formula; symmetry; method; remark; E_f [eV atom⁻¹]
intermetallic HfAl12; No. 225; DFT-r2SCAN; -; 0.66
FeCo2Ni2; R3m; DFT-r2SCAN; doubtful: it includes the strain energy of another functional's geometry; 0.02
intermetallic Ta4Nb3W; No. 123; DFT-r2SCAN; -; -0.02
Au5Si (gold silicide); No. 12; DFT-PBEsol; -; 0.01
intermetallic LaCo12; No. 139; PET-OMat-S (machine-learned potential); -; -0.01
Mg2Sn2PAs3; No. 38; MACE-MPA-0 (machine-learned potential); -; -0.26
ZrPtSb (zirconium platinum antimonide); No. 62; DFT-PBEsol; -; -0.79
intermetallic CuFe2CoNi; No. 99; DFT-HSE06; doubtful: it includes the strain energy of another functional's geometry; -0.01
intermetallic CrCo4; No. 87; DFT-r2SCAN; doubtful: it includes the strain energy of another functional's geometry; 0.19
intermetallic IrCu2Al4; No. 65; DFT-PBEsol; -; -0.48
intermetallic CrNi4Au3; No. 139; DFT-PBEsol; -; 0.09
CsH3Cd2S2O10; No. 12; DFT-PBEsol; -; -1.47